DFT results

Task: estimate the HSE06 result for the C–O complex (C(N)–O(N)) in Al1 N1 (ground-state structure at each charge state q) (remark: its two charges lie on unlike sites or axes; not checked against measurements).
Answer: transition level above the valence band top at a hydrostatic volume change of -1.5% (+1/0) 1.148 eV, transition level above the valence band top at a hydrostatic volume change of +1.5% (+1/0) 1.143 eV, transition level above the valence band top at +2% biaxial strain in the (001) plane (+1/0) 1.042 eV, transition level above the valence band top at -1% strain under uniaxial stress along [100] in the most favourable orientation (+1/0) 1.168 eV and transition level above the valence band top at +1% strain under uniaxial stress along [100] in the most favourable orientation (+1/0) 1.128 eV

Q: What does HSE06 give for the vacancy–vacancy complex (V(In)–V(P)) in In1 P1 (ground-state structure at each charge state q)?
A: The transition level above the valence band top at a hydrostatic volume change of -1.5% (+1/0) is 0.242 eV, the transition level above the valence band top at a hydrostatic volume change of +1.5% (+1/0) is 0.336 eV, the transition level above the valence band top at -2% biaxial strain in the (001) plane in the most favourable orientation (+1/0) is 0.204 eV, the transition level above the valence band top at +2% biaxial strain in the (001) plane in the most favourable orientation (+1/0) is 0.260 eV, the transition level above the valence band top at -1% strain under uniaxial stress along [110] in the most favourable orientation (+1/0) is 0.229 eV and the transition level above the valence band top at +1% strain under uniaxial stress along [110] in the most favourable orientation (+1/0) is 0.286 eV.

Q: What does HSE06 give for interstitial W (W(i)) in Ga1 N1 (ground-state structure at each charge state q) (remark: not checked against measurements)?
A: The transition level above the valence band top at a hydrostatic volume change of -1.5% (+3/+2) is 1.717 eV, the transition level above the valence band top at a hydrostatic volume change of +1.5% (+3/+2) is 1.669 eV, the transition level above the valence band top at +2% biaxial strain in the (001) plane (+3/+2) is 1.915 eV, the transition level above the valence band top at -1% strain under uniaxial stress along [100] in the most favourable orientation (+3/+2) is 1.573 eV and the transition level above the valence band top at +1% strain under uniaxial stress along [100] in the most favourable orientation (+3/+2) is 1.702 eV.

Task: estimate the HSE06 result for the vacancy–vacancy complex (V(O)–V(O)) in monoclinic HfO2 (ground-state structure at each charge state q) (remark: the pair may not be bound; the supercell may bias an open shell's anisotropy; not checked against measurements).
Answer: transition level above the valence band top at a hydrostatic volume change of -1.5% (+2/+1) 3.593 eV, transition level above the valence band top at a hydrostatic volume change of +1.5% (+2/+1) 3.685 eV, transition level above the valence band top at -2% biaxial strain in the (001) plane (+2/+1) 3.647 eV, transition level above the valence band top at +2% biaxial strain in the (001) plane (+2/+1) 3.682 eV, transition level above the valence band top at -1% strain under uniaxial stress along [100] (+2/+1) 3.638 eV and transition level above the valence band top at +1% strain under uniaxial stress along [100] (+2/+1) 3.626 eV

Q: What does HSE06 give for B on C's site in 3C-SiC [F-43m] (in its lowest form at each charge) (remark: the spin is unsure; not checked against measurements)?
A: The transition level above the valence band top at a hydrostatic volume change of -1.5% (+1/0) is 0.177 eV, the transition level above the valence band top at a hydrostatic volume change of +1.5% (+1/0) is 0.169 eV, the transition level above the valence band top at -2% biaxial strain in the (001) plane in the most favourable orientation (+1/0) is 0.179 eV and the transition level above the valence band top at +1% strain under uniaxial stress along [110] in the most favourable orientation (+1/0) is 0.152 eV.

Q: What does HSE06 give for the Si–O complex (Si(La)–O(i)) in hexagonal La2O3 (ground-state structure at each charge state q) (remark: the pair may not be bound; the supercell may bias an open shell's anisotropy; not checked against measurements)?
A: The transition level above the valence band top at a hydrostatic volume change of -1.5% (+2/+1) is 1.091 eV, the transition level above the valence band top at a hydrostatic volume change of +1.5% (+2/+1) is 1.069 eV, the transition level above the valence band top at -2% biaxial strain in the (001) plane (+2/+1) is 1.062 eV, the transition level above the valence band top at +2% biaxial strain in the (001) plane (+2/+1) is 1.012 eV, the transition level above the valence band top at -1% strain under uniaxial stress along [100] in the most favourable orientation (+2/+1) is 1.042 eV and the transition level above the valence band top at +1% strain under uniaxial stress along [100] in the most favourable orientation (+2/+1) is 1.054 eV.

Task: estimate the HSE06 result for an Al-site vacancy (V(Al)) in theta-Al2O3 (ground-state structure at each charge state q) (remark: a doubtful state; the supercell may bias an open shell's anisotropy; not checked against measurements).
Answer: transition level above the valence band top at a hydrostatic volume change of -1.5% (-2/-3) 2.518 eV, transition level above the valence band top at a hydrostatic volume change of +1.5% (-2/-3) 2.491 eV, transition level above the valence band top at -2% biaxial strain in the (001) plane (-2/-3) 2.422 eV, transition level above the valence band top at +2% biaxial strain in the (001) plane (-2/-3) 2.514 eV, transition level above the valence band top at -1% strain under uniaxial stress along [100] (-2/-3) 2.487 eV and transition level above the valence band top at +1% strain under uniaxial stress along [100] (-2/-3) 2.519 eV

Task: estimate the HSE06 result for the B–vacancy complex (B(Si)–V(Si)) in zinc-blende SiGe (atomically ordered alloy, global-minimum geometry for each charge state q) (remark: the spin is unsure; not checked against measurements).
Answer: transition level above the valence band top at a hydrostatic volume change of -1.5% (0/-1) 0.398 eV, transition level above the valence band top at a hydrostatic volume change of +1.5% (0/-1) 0.413 eV, transition level above the valence band top at -2% biaxial strain in the (001) plane in the most favourable orientation (0/-1) 0.376 eV, transition level above the valence band top at -1% strain under uniaxial stress along [110] in the most favourable orientation (0/-1) 0.401 eV and transition level above the valence band top at +1% strain under uniaxial stress along [110] in the most favourable orientation (0/-1) 0.394 eV